Computed values

Within r²SCAN, Al2CS (space group P-4m2) is found to have a bulk/shear modulus ratio of 1.64, a longitudinal sound velocity of 9.10 km s⁻¹, a transverse speed of sound of 5.28 km s⁻¹, an average sound velocity of 5.86 km s⁻¹, a characteristic Debye temperature Θ of 704 K and a minimum lattice thermal conductivity κ_min of 1.8 W/(m·K).
Within r²SCAN+rVV10, Sr2Ge2Bi (space group P4/mbm) is found to have a D(E_F) of 0.24 per eV per atom.
Within r²SCAN, AlAuSr (space group No. 194) is found to have a cell volume per atom of 26.1 Å^3/atom.
NpRh₂Ag₃S₆ (space group No. 12) was studied in r²SCAN, where its splitting between the top valence band and the next same-spin band equals 0.41 eV.